Simulation summary

At the r2SCAN level, the 99Ru Mössbauer spectrum of Ni5RuPt4 (P4/mmm) shows an isomer shift against Ru metal (Ru) of -0.02 mm/s, a quadrupole coupling (Ru) of 0.02 mm/s, a field gradient Vzz (Ru) of 0.26 ×10²¹ V/m² and a field gradient's asymmetry (Ru) of 0.00.